First-principles data

crystal  space group  case  method  remark  result
Mo  Im-3m  step along [-111] on the (211) surface, unreconstructed, one layer high  PBEsol  the same calculation in r2SCAN+rVV10 missed its lab check; depends on the convention for the terraces' area, here their perpendicular projection  line energy of an isolated step (extrapolated from terraces 6.6 to 15.5 Å wide) 69.6 meV/Å
hexagonal ruthenium (Ru)  P6₃/mmc, #194  close-packed steps (A and B in turn) on the (0001) surface, unreconstructed, monatomic height  PBEsol  the same calculation in r2SCAN+rVV10 missed its lab check; not converged with the slab's thickness or the k-mesh  line energy of an isolated step (extrapolated from terraces 4.7 to 14.0 Å wide) 227.8 meV/Å
cubic ruthenium aluminide (RuAl)  Pm-3m, #221  step along [1-10] on the (110) surface, unreconstructed, monatomic height  RPBE on rescaled PBEsol geometries  the same calculation in r2SCAN+rVV10 missed its lab check; not converged with the slab's thickness or the k-mesh  line energy of an isolated step (extrapolated from terraces 6.0 to 14.9 Å wide) 38.4 meV/Å
cubic iridium (Ir)  Fm-3m, #225  step along [010] on the (100) surface, unreconstructed, monatomic height  PBEsol  the same calculation in r2SCAN+rVV10 missed its lab check  line energy of an isolated step (extrapolated from terraces 5.8 to 13.4 Å wide) 136.1 meV/Å